First-principles data

## EuMn2Sb2 [P-3m1]
SOGGA results
remark: not the ground state
calculated band gap: 0.00 eV

## NaSbS [P2₁/m]
PBEsol results
lowest optical phonon at the zone centre (negative if imaginary): 21.94 cm⁻¹